{"formula": "MoO2Cl2* → MoOCl2* + O* on Mo(110) precovered with 14.3 Zn/nm²", "case": "1.12 nm² cell", "xc": "rev-vdW-DF2", "remark": "this method missed its lab check on clean surfaces' barriers", "activation energy from the adsorbed reactant [eV]": 1.32, "apparent activation energy relative to the gas-phase reactant [eV]": 0.05, "ΔE_a,app (covered − clean), with gas-phase reference states [eV]": 4.75}
{"formula": "HfO2", "sg": "Pca21", "case": "vacancy of O next to a vacancy of O, in its lowest form at each charge", "xc": "r2SCAN", "remark": "not checked against measurements", "relaxation volume (charge state +1, electron reservoir at the VBM) [Å3]": -2.8, "relaxation volume in charge state +1 with the Fermi level at the conduction band minimum [Å3]": -1.0}